clean MgO(100) surface, Cl atom (bonded to Ta, and to Mg of the surface; one of 4 alike) of intact adsorbed TaCl5, surface coverage 0.71 nm⁻² by r2SCAN+rVV10 (remark: a bond of the surface opens) → bond length Cl-Ta 2.39 Å, bond length Cl-Mg (to the surface) 2.60 Å, height above the adsorbate-free surface's top heavy atom 2.7 Å
amorphous HfO2 with 6.7 OH per nm², Cl atom (in Cl4Ta; bonded to Ta; accepting an H bond from O) of the adsorbed product of the step O-H* + TaCl5 → O-TaCl4* + HCl, coverage 0.84 per nm² by r2SCAN+rVV10 (remark: one small patch, and a learned potential made the glass; the product may have lower forms) → bond length Cl-Ta 2.50 Å, hydrogen-bond length from H to its acceptor (accepted from O) 2.18 Å, height above the adsorbate-free surface's top heavy atom 0.5 Å